- Nb diffusion along the (11-21)[1-100] symmetric tilt grain boundary in hcp Ru: DFT (PBEsol) (remark: the same calculation in r2SCAN missed its lab check) activation enthalpy of diffusion in the [1-100] direction, including any defect formation enthalpy 3.43 eV, activation enthalpy of diffusion in the [11-2-6] direction, including any defect formation enthalpy 3.43 eV, activation energy in the easiest direction minus the bulk value -1.90 eV, segregation-corrected activation energy difference, Qgb + E_seg − Q_bulk (easiest direction) -2.26 eV
- a-InZnO (In:Zn = 1:3), Zn atom (bonded to 3 O; 3.98 Å from the defect) at interstitial H (charge -1; as a hydroxyl; nearest metals Zn at 2.3 Å, Zn at 2.5 Å, Zn at 2.7 Å, In at 2.7 Å and In at 2.7 Å): r2SCAN meta-GGA (remark: such values missed their lab check; a learned potential made the glass; it may ionize in a larger cell; metals trap two of the electrons, and in HSE06 such forms are almost never as stable as charge +1) ⁶⁷Zn NQCC (C_Q) 54.8 MHz, asymmetry parameter η of the electric field gradient tensor 0.23
- OH/H-terminated Si(100)-(2×1) (one of each per dimer, all OH on the same side of the row) after replacement of 0.8 OH per nm² by F, recoil ejection of SiF from the surface, 8.701 eV of recoil energy imparted along the outward normal to the entire SiF moiety, attached via 3 Si–Si bonds with its Si lying 2.11 Å beneath the topmost atom, 1.18 nm² simulation cell, 0 K, single run: r²SCAN molecular dynamics strongest force attracting the SiF species back towards the surface 4.55 eV/Å, increase in SiF height at maximum force F_max 1.20 angstrom, SiF desorption angle, measured from the normal as it comes clear 45 deg, in-plane COM kinetic energy of the outgoing SiF as it escapes the surface 0.57 eV, ro-vibrational KE of SiF upon detachment from the surface 0.04 eV, total kinetic energy of the slab atoms at the moment the SiF comes clear 0.60 eV
- hydroxylated α-cristobalite SiO2(101) (single silanols, 4.9 OH/nm²), band of the symmetric C-H stretch of CH3 bonded to C (mixed with the symmetric C-H stretch of CH2 bonded to C and N; 2 modes per cell) at the reacting site after the step O-SiMe3* + SiH2(NEt2)2 → O-SiH2(NEt2)* + SiMe3(NEt2) (earlier: SiMe3(NMe2) binds at O-H and loses NMe2 as HNMe2), 1.6 nm² supercell: r²SCAN+rVV10 (remark: such values missed their lab check in r2SCAN+rVV10; the product may have lower forms) intensity-weighted ⟨ν̃_harm⟩ 3019 cm⁻¹, anharmonic wavenumber estimated from a Morse potential 2889 cm⁻¹, harmonic frequency of the deuterated isotopologue (D replacing H) 2170 cm⁻¹
- Al(C2H5)Br on aluminum-terminated D0₂₃-structured ZrAl3(110): r²SCAN+rVV10//rev-vdW-DF2 (remark: the same calculation in rev-vdW-DF2 missed its lab check) formation energy relative to Al(s), HBr(g), CH4(g) and H2(g) -0.92 eV
- bixbyite-structure In2O3(111) surface hydroxylated with 3.4 bridge-bonded OH per nm², reaction O-H* + In(EtCp) → O-In* + EtCpH (first ligand exchange), surface cell area 1.78 nm²: transition-state theory on r²SCAN+rVV10 (remark: this method missed its lab check on barriers; a higher saddle may lie on the way; the products lie above the transition state) log10(k/s⁻¹) from the adsorbed state at 100 °C -3.9, log10(k/s⁻¹) from the adsorbed state at 200 °C -0.3, log10(k/s⁻¹) from the adsorbed state at 300 °C 2.0, log10(k/s⁻¹) from the adsorbed state at 400 °C 3.7
- substitutional N on an O site near the amorphous SiO2/amorphous InGaZnO4 interface, 6.5 angstroms inside the InGaZnO4 (amorphous) from interface 1: HISS (remark: one site in one model; a metastable level in HSE06; the glass itself may hold the carrier; includes a wider rearrangement of the stack; its depth differs with its charge; the same calculation in HSE06 missed its lab check) (+2/+1) charge transition level above the a-InGaZnO4 VBM 3.09 eV
- gaseous [AlMe2(OiPr)]2, name: isopropoxodimethylaluminium dimer: binary-encounter-Bethe (BEB) theory on Hartree-Fock orbitals with an ωB97M-V threshold (remark: this method missed its lab check) maximum total electron-impact ionization cross section 35.0 Å²
- zinc-blende ZnTe, Va_Te-Va_Zn complex, ground-state configuration in each charge state: DD-r²SCAN (remark: not checked against measurements) lowest principal elastic dipole moment at charge -2 and EF = Ev (positive sign: defect expands the lattice) -14.6 eV, middle of the three eigenvalues of the elastic dipole P, charge state q = -2, Fermi level pinned at the VBM, P > 0 for expansion -8.6 eV, largest elastic dipole eigenvalue at charge -2, Fermi energy at the valence-band maximum (positive if the lattice expands) -7.2 eV
- Mo(110) with one threefold-site O atom per two top-layer Mo atoms (2×1 periodicity), surface Mo atom (bonded to O and 10 Mo, and to N of the adsorbate; 1.0 Å below the adsorbate-free surface's top heavy atom) beside intact adsorbed Ti(NMe2)4, surface coverage 0.89 nm⁻²: RPBE ΔSCF on r²SCAN+rVV10 geometries (remark: its lab check passed, but had no case like this; at best metastable, as a reacted form is lower) binding energy of the Mo 3d5/2 photoemission line (zero at the Fermi level, calibrated using one measured line) 228.15 eV, Mo 3d5/2 binding energy shift relative to the substrate peak 0.26 eV
- [TeO2(C2H4NO2)(OH)3]²⁻(aq), octahedral, singlet, ligand bound by 1 amine N; ligand, in any protonation state: glycinate: ωB97M-V/SMD//B3LYP-D4 with no outer waters q_IAO(Te) 2.71 e, intrinsic atomic orbital charge on the glycinate ligand -0.65 e, IAO charge per coordinated OH group (avg.) -0.56 e, ⟨q_IAO(O_oxo)⟩ -1.2 e, q_IAO(most positive H) 0.396 e
- a-GaZnO (Ga:Zn = 1:5), Zn atom (bonded to 4 O at 1.90 to 2.12 Å), melt-quench model no. 5, without defects: r²SCAN with semicore states (remark: such values missed their lab check; a learned potential made the glass) ⁶⁷Zn NQCC (C_Q) 23.9 MHz
- the aqueous cleavage of the Si-O bond of Si(CH3)2(OH)-OH (a cluster model of a low-k organosilicate) by water, 3 further explicit waters, in pure water, associative path: ωB97M-V/C-PCM//B3LYP-D4 (remark: this method missed its lab check) activation free energy at 25 °C (largest rise from the reactants or any earlier minimum) 141.1 kJ/mol, log10 of the reaction rate per bond in 1/s from the Eyring equation for pure water at 25 °C -11.9
- amorphous In-Ga-Zn-O (In:Ga:Zn = 1:3:6), Zn atom (bonded to 4 O; 3.86 Å from the defect) at an O vacancy with one H 3.6 Å away (charge -1; as H on metal; the missing O was bonded to 4 Zn; the metals nearest to the vacant site are Zn at 1.6 Å, In at 1.6 Å, Zn at 1.9 Å, Zn at 3.3 Å and Zn at 3.5 Å): LAK on r²SCAN geometries (remark: such values missed their lab check; a learned potential made the glass; metals trap two of the electrons, and in HSE06 such forms are almost never as stable as charge +1) ⁶⁷Zn NQCC (C_Q) 27.1 MHz
- rutile GeO2 (space group #136), K_Ge: HSE06 hybrid DFT d_min(K–O), q = +2 2.23 angstrom, K off-site displacement, q = +2 0.86 angstrom, d_min(K–O), q = -1 2.16 angstrom, K off-site displacement, q = -1 0.48 angstrom, d_min(K–O), q = -2 2.12 angstrom, K off-site displacement, q = -2 0.43 angstrom
- Ir (space group #225), random substitution of iridium by sulfur, mean over directions with stationary atoms, 12.0 defects for every 100 sites of the host lattice: PBEsol + Kubo-Greenwood (remark: many defects may have changed form on relaxing; not fully relaxed) residual electrical resistivity 54.8 μΩ cm, concentration-normalised residual resistivity of the defects 4.6 μΩ cm per % of sites
- a shorted capacitor of polar (Pca21) Hf0.5Zr0.5O2 (001) between W(110) electrodes, 8 cation planes thick, ordered alloy, bcc W strained to fit the film, abrupt single-domain model, polarization counted from cubic fluorite, with Zr in place of all the outermost cations at its top interface: LDA on r²SCAN+rVV10 geometries (remark: not checked against measurements) ΔΦBn (mean of top and bottom interfaces, up minus down polarization) 0.01 eV, net energy change on reversing the polarization from down to up -0.02 J/m²
- single cobalt adatom at the B-type step edge, with its triangular microfacet, on osmium (0001): DFT (PBEsol) (remark: the same calculation in r2SCAN+rVV10 missed its lab check on metal adatoms) step-foot adsorption energy, E_ads = E(slab+atom) − E(slab) − E(atom) -5.482 eV
- AlMo3 (space group #223), vacancy-mediated migration of La, Mo-site substitutional–vacancy pair, vacancy also on the Mo site: PBEsol on r²SCAN geometries (remark: not checked against measurements) solute–vacancy binding enthalpy at 0 K (positive when the pair is bound) 2.81 eV
- o-HfO2 (space group #29), N_O-N_O complex, charge +3, spin 1/2, on the O site with 3 Hf at a mean 2.10 Å and the O site with 4 Hf at a mean 2.18 Å, about C1 symmetry, nucleus: N with 1 N at 1.17 Å and 3 Hf at 2.24 to 2.70 Å, part of the defect and with the most spin: HSE06 hybrid DFT (remark: the electron may be partly the host's own) ¹⁴N isotropic hyperfine coupling constant 9.64 MHz, nitrogen-14 anisotropic hyperfine parameter (A∥ − a)/2 25.5 MHz, ¹⁴N NQCC 3.64 MHz, ηQ 0.36, Voronoi spin population of the atom 0.471 electrons, spin-up minus spin-down s occupation in the atom's PAW sphere 0.009 electrons
- bare (010)-oriented β-Ga2O3 surface, surface Ga atom (bonded to 3 O, and to N of the adsorbate; 0.1 Å below the adsorbate-free surface's top heavy atom; one of 2 alike) beside intact adsorbed SiMe2(NMe2)2, surface coverage 0.73 nm⁻²: PBEsol ΔSCF on r²SCAN+rVV10 geometries (remark: its lab check passed, but had no case like this; the surface is metastable, as it has a lower form; its calibration, in a metal, may not carry over; at best metastable, as a reacted form is lower) Ga 2p3/2 core-level binding energy (CLBE, from the surface's pre-adsorption vacuum level, aligned to one measured peak) 1122.94 eV
- rhombohedral AlLaO3 (space group #167), Ti_Al, ground-state configuration in each charge state: r2SCAN meta-GGA (remark: rough, as the host's stress is far from linear; not checked against measurements) lowest principal elastic dipole moment at charge +1 and EF = Ev (positive sign: defect expands the lattice) 6.6 eV, middle of the three eigenvalues of the elastic dipole P, charge state q = +1, Fermi level pinned at the VBM, P > 0 for expansion 7.3 eV, largest elastic dipole eigenvalue at charge +1, Fermi energy at the valence-band maximum (positive if the lattice expands) 7.3 eV
- vacant oxygen site near the boundary between amorphous SiO2 and the (010) face of β-phase Ga2O3, a-SiO2 side, 0.4 Å from interface 1, local coordination 2 Ga + 1 Si: HSE06 hybrid DFT (remark: one site in one model) M_tot (spin) for charge state +1 1 μB, shortest Ga-Ga distance across the vacancy in charge state +1 3.00 angstrom, largest Hirshfeld atomic magnetic moment, on Ga, in charge state +1 0.57 μB
- polar o-HfO2 co-doped on the cation sublattice with La (6.25%) and Ta (6.25%), +2% biaxially strained (001) film, disorder represented by a single Hf28La2Ta2O64 SQS, concerted polarization flip via Pbcm as the oxygens pass between cations from one side of their plane to the other: r2SCAN meta-GGA (remark: the same calculation in r2SCAN+rVV10 missed its lab check; real films switch at far lower fields) ideal coercive field from the steepest point of the switching energy profile, forward 17.8 MV/cm, intrinsic coercive field from max. dE/dP along the path, backward switching 17.6 MV/cm